Compound  Space group  Case  Theory  Remark  Result  experiment
orthorhombic ordered Si0.5Ge0.5  Pmm2  -  DFT-LDA  doubtful: the gap is so narrow that the bands may be inverted  electron effective mass 0.32 m_e  -
monoclinic Ge2CO6  C2  using the Si2CO6 cell parameters  DFT (PBEsol)  -  mean distance to the nearest neighbour 1.538 Å; mean distance from the Ge site to its 4 nearest neighbours 1.748 Å  -
L12 Fe3Pt  -  +2.4% biaxial strain parallel to (001)  DFT (PBEsol)  -  magnetic moment 2.1 μB/atom  unstrained Fe3Pt (Cu3Au (L1_2) type, ordered, Pm-3m): saturation moment per atom 2.2 μB (extrapolated to 0 K, magnetization)
Cu3Ni  I4/mmm  -  DFT (PBEsol)  -  volume 11 Å³/atom  -
orthorhombic ordered W0.5Mo0.5S0.5Te1.5  Pmc2_1  +3% biaxial strain parallel to (001)  rev-vdW-DF2  doubtful  hole mass (harmonic mean over directions) 1.250 m_e; energy relative to the unstrained cell 21.07 meV/atom  -
CoPSe3  R-3  -  r²SCAN+rVV10  -  density of states within about 0.2 eV of the Fermi level 0.362 states/eV per atom  -
monoclinic ordered Ge1.5Si1.5N4  Pm  +1.5% uniaxial deformation along [100], cell otherwise fixed  DFT (PBEsol)  -  electron effective mass 0.36 m_e  -
trigonal ordered CdS0.5Se0.5  P3m1  at a pressure of 2 GPa  HSE06@PBE  -  calculated smallest direct gap 1.688 eV  -
In4GaP3Sb2  R3m  -3% biaxial strain in the (11-20) plane  LAK  -  volume 28 Å³/atom  -
rhombohedral LiHTa2O6  R3  -  PBE0@PBE  -  calculated band gap 5.9 eV  -
TlAlF4  I4/mcm  +0.75% biaxial strain in the (110) plane  PET-OMat-S (machine-learned potential)  -  energy relative to the unstrained cell 0.615 meV/atom; mean in-plane stress, positive in tension 0.875 GPa  -
SnPtS4  P3m1  -  DFT-LDA  -  electron effective mass 0.54 m_e  -